We ran DFT (r2SCAN) on YSc2Zn (Immm) and found that its Im ε_inter at ħω = 0.5 eV is 55, its Im ε_inter at ħω = 0.75 eV is 38, its Im ε_inter at ħω = 1 eV is 29, its Im ε_inter at ħω = 1.25 eV is 22, its Im ε_inter at ħω = 1.5 eV is 19 and its Im ε_inter at ħω = 2 eV is 16.
We ran DFT (r2SCAN) on GaGeRu₂ (P4/mmm, No. 123) and found that its spectral position of the reflectivity minimum is 730 nm and its reflectance at the local minimum of the reflection spectrum is 27 %.
When Ga₈InRu₃Y₃ (Pm-3m, No. 221) is calculated with DFT (r2SCAN), the bare intraband plasma frequency ħω_p is 3.38 eV, the energy of the lowest plasmon mode is 15.18 eV, the solar absorptance of an opaque sample is 46 %, the T_lum (film thickness 10 nm) is 20 % and the average imaginary part of the interband relative permittivity (800–2500 nm) is 23.
We ran DFT (r2SCAN) on the 155Gd Mössbauer spectrum of Gd2WO6 (P2/c) and found that its average Mössbauer isomer shift (IS) referenced to a source in a matrix of SmPd₃ is 0.55 mm/s.
We ran DFT (r2SCAN) on Ga₅Ta₂ (P4/mbm, No. 127) and found that its shortest Ta–Ga distance is 2.74 Å and its shortest Ga–Ga distance is 2.75 Å.
We ran r2SCAN+U on Rb2UIBr5 (Cm) and found that its number of 4p electrons per rubidium atom in filled states is 6.0, its centroid of the occupied Rb 4p PDOS (E_VBM = 0) is -10.12 eV, its number of 6d electrons per uranium atom in filled states is 2.3, its number of 5f electrons per uranium atom in filled states is 2.8, its centroid of the occupied U 5f PDOS (E_VBM = 0) is -0.71 eV and its number of 5p electrons per iodine atom in filled states is 5.4.
We ran DFT (r2SCAN) on Ca2Fe2N3 (C2/m) and found that its DOS effective mass m_d* of the conduction band is 3.9 m_0, its N_C (300 K) is 1.9e+20 per cm³, its energy of the next same-spin conduction band above the lowest conduction band is 0.05 eV, its valence-band hole effective mass is 1.5 m_0, its valence band DOS mass is 1.6 m_0 and its N_v at room temperature is 5.3e+19 per cm³.
We ran DFT (r2SCAN) on TlSmW2O8 (C2/c) and found that its number of 5d electrons per tungsten atom in filled states is 3.1, its centroid of the occupied W 5d PDOS (E_VBM = 0) is -4.04 eV, its number of 2p electrons per oxygen atom in filled states is 4.8 and its centroid of the occupied O 2p PDOS (E_VBM = 0) is -2.31 eV.
When As₆Pa₂Rb₃U (C2/m, No. 12) is calculated with r2SCAN+rVV10, the average Bader volume of Rb is 29.4 Å^3, the average Bader volume of Pa is 22.0 Å^3, the average Bader volume of U is 21.7 Å^3 and the average Bader volume of As is 36.3 Å^3.
We ran DFT (r2SCAN) on AgBa₆PtRh₂ (R3, No. 146) and found that its principal EFG component V_zz at the Ag site is -4.62 ×10²¹ V/m² and its η_Q(Ag) is 0.00.
When Cl₆LiNa₂Rh (R3, No. 146) is calculated with hybrid DFT (HSE06), the calculated minimum direct energy gap is 3.70 eV and the calculated fundamental gap including spin–orbit effects is 3.66 eV.
When AgNa₃O₆Sn₂ (C2/m, No. 12) is calculated with hybrid DFT (HSE06), the calculated minimum direct energy gap is 2.38 eV, the calculated fundamental gap including spin–orbit effects is 2.36 eV and the calculated E_g^dir (with SOC) is 2.36 eV.